Computed values

breaking of the silicon-silicon bond in Si(SiH3)(OH)2-SiH3 (a molecular model of silicon) by the HF2⁻ ion in water, 6 extra explicit H2O, [etchant] = 1 M, associative pathway / LC-ωPBE-D3(BJ)/SMD//B3LYP-D4 (remark: this method missed its lab check) / reactant-complex free energy at 25 °C, referenced to the free reactants 14.5 kJ mol⁻¹ / Gibbs free energy of the first transition state (Si-F bond formation) relative to the separated reactants at 25 °C 49.0 kJ mol⁻¹ / G_rel of the 1st intermediate (adduct, T = 25 °C, referenced to separated reactants) 41.5 kJ mol⁻¹ / ΔG(TS2, Si–Si cleavage) vs. separated reactants at 25 °C 73.2 kJ mol⁻¹ / second-intermediate free energy referenced to the free reactants (bond broken, entering group bonded to the centre, 25 °C) 52.2 kJ mol⁻¹ / ΔG(TS3, H transfer) vs. separated reactants at 25 °C 52.4 kJ mol⁻¹
the aqueous cleavage of the Si-O bond of SiF3-OSi(OH)3 (a cluster model of SiO2) by H3PO4, 4 further explicit waters, etchant at 1 mol/L, associative path / ωB97M-V/C-PCM//B3LYP-D4 (remark: this method missed its lab check) / reactant-complex free energy at 25 °C, referenced to the free reactants 19.6 kJ mol⁻¹ / Gibbs free energy of the first transition state (Si-O bond formation) relative to the separated reactants at 25 °C 24.0 kJ mol⁻¹ / G_rel of the 1st intermediate (adduct, T = 25 °C, referenced to separated reactants) 14.2 kJ mol⁻¹ / ΔG(separated reactants → transition state 2) for forming the Si–O bond at 25 °C 38.4 kJ mol⁻¹ / ΔG(separated reactants → adduct Int2) at 25 °C 26.9 kJ mol⁻¹ / ΔG(TS3, H transfer) vs. separated reactants at 25 °C 36.8 kJ mol⁻¹